DFT results

compound & symmetry & case & method & result & observed \\
\hline
ZnCd$_2$MgS$_4$(110) slab & I$\bar{4}$2m & - & r2SCAN+rVV10 & surface energy 0.65 J/m2 & - \\
zinc titanium nitride & Pna2$_1$ & - & G0W0 from r2SCAN (with r2SCAN's spin-orbit coupling added) & calculated least direct gap by G0W0 with spin-orbit coupling 4.03 eV; calculated excess of the least direct gap over the band gap by G0W0 with spin-orbit coupling 0.42 eV & - \\
Sc$_2$NH & P3m1 & - & GGA-PBEsol & formation energy -1.29 eV/atom & - \\
DyAgTe2 & P-421m & - & r2SCAN+rVV10 & volume 29.0 Å³/atom & - \\
Ti6ON2 & Pnnm & (111) surface & r²SCAN & surface energy 2.49 J/m2 & - \\
AgSrGe$_2$ & Pnma & - & r²SCAN & volume 23.1 Å³/atom & - \\
CrCuTeO$_6$ & P4$_2$nm & - & r2SCAN+U & magnetic moment 0.11 μB/atom & - \\
Zr$_2$GeN & P6$_3$/mmc & interstitial fluorine (F$_\text{i}$) & r²SCAN & binding energy of one added F atom 2.63 eV; volume that one added F atom takes up 9.9 Å³; change of the cell's net moment with one F atom added 0.00 μB & - \\
KSi$_3$As$_3$ & Pbam & - & the study of doping limits (r2SCAN, against HSE06's band edges) & n-type doping limit below the conduction-band bottom 0.06 eV; p-type doping limit above the valence-band top -0.16 eV; lower doping limit -0.16 eV & - \\
Al$_2$PbS$_4$ & Cccm & - & r²SCAN & density 3.95 g/cm³; energy above competing phases 12 meV/atom; cohesive energy 4.24 eV/atom & Al2PbS4 (tetragonal): density 4.17 g/cm³ (directly measured, not X-ray) \\
LN-type zinc metastannate & - & interstitial carbon (C$_\text{i}$) & r2SCAN, against HSE06's band edges & defect's donor level, below the conduction-band bottom 0.11 eV; defect's deepest level, from the nearer band edge 0.25 eV & - \\
Sn$_2$Te$_2$Se & R$\bar{3}$m & - & LDA & calculated band gap 0.00 eV & - \\